Simulation summary

At the ωB97X-D3(BJ) level, gaseous MoCl4(NEtMe)⁺ (singlet, cation of: tetrachloro(ethylmethylamido)molybdenum) (remark: the ion is at best metastable) shows a largest Cl-Mo-N angle of 119 degrees.